trigonal TiSi2Se6 [P-31m] by HISS → lowest optical phonon at the zone centre (negative if imaginary) 83.39 cm⁻¹